Simulation summary

Formula & Symmetry & System & Method & Remark & Result \\
\hline
orthorhombic BaMgTe2 & Pnma & magnesium-on-barium antisite defect (MgBa), in the growth regime where the defect forms most readily & r2SCAN+rVV10 with HSE06 band edges & - & E_f(q = 0, EF = E_VBM) 0.58 eV \\
orthorhombic Si2ON2 & Cmc21 & phosphorus replacing silicon (PSi), in the growth regime where the defect forms most readily & r2SCAN with HSE06 band edges & - & E_f(q = +1, EF = E_VBM) -2.04 eV; E_f(q = 0, EF = E_VBM) 3.29 eV; E_f(q = -1, EF = E_VBM) 7.37 eV \\
Te4O9 & R-3 & N on O's site, site 18f at 0.03 0.77 0.55, in equilibrium with the phases into which the crystal would decompose & r2SCAN+rVV10 with HSE06 band edges & further charges may be stable & E_f(q = +3, EF = E_VBM) 1.16 eV; E_f(q = +2, EF = E_VBM) 1.91 eV; E_f(q = +1, EF = E_VBM) 3.23 eV; E_f(q = 0, EF = E_VBM) 4.72 eV; E_f(q = -1, EF = E_VBM) 6.18 eV \\
monoclinic As2Se3 & P21/c & hydrogen interstitial defect (H_i), in the growth regime where the defect forms most readily & r2SCAN+rVV10 with HSE06 band edges & - & E_f(q = +1, EF = E_VBM) 0.48 eV; E_f(q = 0, EF = E_VBM) 1.81 eV; E_f(q = -1, EF = E_VBM) 2.61 eV \\
triclinic K3AlAs2 & P-1 & silicon replacing aluminum (SiAl), 2i, frac. coords. 0.17 0.11 0.51, growth conditions minimizing the defect's E_form & r2SCAN+rVV10 with HSE06 band edges & - & E_f(q = +1, EF = E_VBM) -0.51 eV; E_f(q = 0, EF = E_VBM) 0.61 eV; E_f(q = -1, EF = E_VBM) 2.07 eV \\
triclinic TeSe & P1 & phosphorus replacing selenium (PSe), Wyckoff 1a (0.73, 0.77, 0.84), at the chemical potential limit that most favors the defect & r2SCAN+rVV10 with HSE06 band edges & further charges may be stable & E_f(q = +3, EF = E_VBM) 1.41 eV; E_f(q = +2, EF = E_VBM) 1.40 eV; E_f(q = +1, EF = E_VBM) 1.04 eV; E_f(q = -1, EF = E_VBM) 1.20 eV \\
orthorhombic Mg2CdSeS2 & Cmc21 & hydrogen interstitial defect (H_i), in the growth regime where the defect forms most readily & r2SCAN+rVV10 with HSE06 band edges & - & E_f(q = +1, EF = E_VBM) 0.01 eV; E_f(q = -1, EF = E_VBM) 4.44 eV \\
monoclinic Rb2GeS3 & C2/m & chlorine replacing sulfur (ClS), 4i, frac. coords. 0.39 0 0.59, growth conditions minimizing the defect's E_form & r2SCAN+rVV10 with HSE06 band edges & - & E_f(q = +1, EF = E_VBM) -0.71 eV; E_f(q = 0, EF = E_VBM) 1.37 eV; E_f(q = -1, EF = E_VBM) 3.55 eV \\
triclinic Pr2MoB2O9 & P-1 & boron vacancy (VB), 2i, frac. coords. 0.24 0.75 0.84, growth conditions minimizing the defect's E_form & r2SCAN with HSE06 band edges & further charges may be stable & E_f(q = +3, EF = E_VBM) 1.81 eV; E_f(q = +2, EF = E_VBM) 1.59 eV; E_f(q = +1, EF = E_VBM) 2.42 eV; E_f(q = 0, EF = E_VBM) 4.26 eV; E_f(q = -1, EF = E_VBM) 6.00 eV; E_f(q = -2, EF = E_VBM) 9.41 eV \\
α-Si3N4 & P31c & arsenic interstitial defect (As_i), in the growth regime where the defect forms most readily & r2SCAN with HSE06 band edges & further charges may be stable & E_f(q = +3, EF = E_VBM) 0.07 eV; E_f(q = +2, EF = E_VBM) 0.88 eV; E_f(q = +1, EF = E_VBM) 3.01 eV; E_f(q = 0, EF = E_VBM) 5.74 eV; E_f(q = -1, EF = E_VBM) 9.27 eV; E_f(q = -2, EF = E_VBM) 14.23 eV \\
cubic MgSc2S4 & Fd-3m & sulfur vacancy (VS), in the growth regime where the defect forms most readily & r2SCAN with HSE06 band edges & further charges may be stable & E_f(q = +2, EF = E_VBM) -2.12 eV; E_f(q = +1, EF = E_VBM) 0.20 eV; E_f(q = 0, EF = E_VBM) 2.47 eV \\
Gd2S3-type Y2O3 & Pnma & sulfur replacing oxygen (SO), growth environment most conducive to this defect, lattice site 4c (0.03, 0.25, 0.39) & r2SCAN with HSE06 band edges & further charges may be stable & E_f(q = +4, EF = E_VBM) -2.02 eV; E_f(q = +3, EF = E_VBM) -0.32 eV; E_f(q = +2, EF = E_VBM) 0.21 eV; E_f(q = 0, EF = E_VBM) 2.88 eV \\
monoclinic K3VO3S & P21/m & samarium replacing potassium (Sm_K), Wyckoff site 2e at 0.72, 0.25, 0.22, growth conditions giving the lowest defect formation energy & r2SCAN with HSE06 band edges & further charges may be stable & E_f(q = +2, EF = E_VBM) -3.70 eV; E_f(q = +1, EF = E_VBM) -1.08 eV; E_f(q = 0, EF = E_VBM) 2.07 eV \\
stillwellite-type BaBPO5 & - & hydrogen interstitial defect (H_i), in the growth regime where the defect forms most readily & r2SCAN with HSE06 band edges & - & E_f(q = +1, EF = E_VBM) -1.76 eV; E_f(q = -1, EF = E_VBM) 6.30 eV \\
triclinic Li8Nb2O9 & P-1 & magnesium replacing lithium (MgLi), 2i, frac. coords. 0.29 0.63 0.05, growth conditions minimizing the defect's E_form & r2SCAN with HSE06 band edges & further charges may be stable & E_f(q = +1, EF = E_VBM) -3.68 eV; E_f(q = 0, EF = E_VBM) 0.44 eV \\
rhombohedral NaErS2 & R-3m & sodium-on-erbium antisite defect (NaEr), in the growth regime where the defect forms most readily & r2SCAN with HSE06 band edges & - & E_f(q = 0, EF = E_VBM) 2.06 eV; E_f(q = -1, EF = E_VBM) 2.39 eV; E_f(q = -2, EF = E_VBM) 3.24 eV \\